First-principles data

- Ni$_2$PdTiGe$_2$ (P4mm): HISS (remark: doubtful) mean atomic volume 13.8 Å³ per atom
- Mg$_2$SnO$_4$ (magnesium orthostannate) (C2/m): DFT (r2SCAN) hole effective mass (harmonic mean over directions) 2.535 m₀, median energy of optical transitions 10.23 eV
- Zr$_2$I$_4$BrCl (Pm), at 1.5 GPa: MS0 calculated min. direct gap 0.483 eV
- PtSrGe$_3$ (I4mm): DFT (LDA) density of states within about 0.2 eV of the Fermi energy 0.331 states/eV per atom
- C$_4$H$_4$O$_2$ (P2$_1$), at 0.5 GPa: PBEsol+D3(BJ) conduction-band effective mass 1.84 m₀
- SiMnSe$_4$ (C2/m), +1% biaxial strain in the (100) plane: optB86b-vdW density of states within about 0.2 eV of the Fermi energy 0.243 states/eV per atom, spin polarization around the Fermi energy -17.98 %, largest on-site spin moment 2.885 μB
- Zn$_{17}$Y$_2$ (R$\bar{3}$m), +2.4% biaxial strain in the (0001) plane, other dimensions held: BEEF-vdW density of states within about 0.4 eV of the Fermi energy 0.285 states/eV per atom, ΔE vs. the undeformed cell 9.500 meV per atom, mean in-plane normal stress in the tension-positive convention 3.897 GPa
- TiVCrN$_3$ (P3m1): DFT (LDA) (remark: not the ground state) net spin moment 0.31 μB/atom